Computed values

ordered In₀.₅Al₀.₅P₀.₅As₀.₅(112̄0) [R3m, No. 160], slab thickness = 4.1 Å
functional: LDA
electron affinity χ: 3.97 eV

ordered GaTe₀.₅Se₀.₅ [P3m1, No. 156], sheet, N = 2 layers
functional: HSE06@PBE
electron affinity χ: 3.66 eV

magnesium carbonate(110) [Pnma, No. 62], slab thickness = 9.4 Å
functional: revTPSS
electron affinity χ: 2.47 eV

La4 N2 S3(100) [Pnnm, No. 58], slab thickness = 13.6 Å
functional: GGA-PBE
remark: doubtful: the cells may differ in a second way, such as a distortion that only some of them made, so their differences needn't come from the stated change
electron affinity χ: 2.52 eV